Calculated properties

| crystal | case | functional | remark | Δ(E_vac − E_VBM) relative to the bare film (bulk VBM, mean of the two faces) [eV] |
|---|---|---|---|---|
| freestanding Hf0.5Zr0.5O2 membrane with (101) faces and 8 cation layers, derived from the polar oIII polymorph (Pca2_1) | polar axis c, Hf and Zr in alternate planes, with 1 × (O²⁻ added on the positive face and O²⁻ taken off on the negative face) per 37 Å² cell | one-shot HSE06 on r2SCAN+rVV10 orbitals and geometries | not checked against measurements; it may have no barrier to the lower form; only metastable | -0.34 |
| substrate-free HfO2 film 6 cation layers thick, cut parallel to the (010) plane of the monoclinic P21/c crystal | 2 NH3 adsorbed on each surface per 26 Å² cell | one-shot HSE06 on r2SCAN+rVV10 orbitals and geometries | not checked against measurements; sensitive to the arrangement of H | -3.55 |
| a free-standing (11-20) film of 10 cation layers cut from wurtzite (P63mc) GaN | with 3 HF taken up on each face per 29 Å² cell | one-shot HSE06 on r2SCAN+rVV10 orbitals and geometries | not checked against measurements; some molecules are loosely bound and turn easily; sensitive to the arrangement of H | 1.06 |
| a free-standing (111) film of 5 cation layers cut from monoclinic (P21/c) ZrO2 | with 6 H2O taken up on each face per 49 Å² cell | one-shot HSE06 on r2SCAN+rVV10 orbitals and geometries | not checked against measurements; some molecules are loosely bound and turn easily; sensitive to the arrangement of H | -1.02 |
| 6-cation-layer rutile (P42/mnm) TiO2(100) slab in vacuum | 2×2 supercell, 5 H2O adsorbed on each surface per 54 Å² cell | one-shot HSE06 on r2SCAN+rVV10 orbitals and geometries | not checked against measurements; some molecules are loosely bound and turn easily; sensitive to the arrangement of H | -1.38 |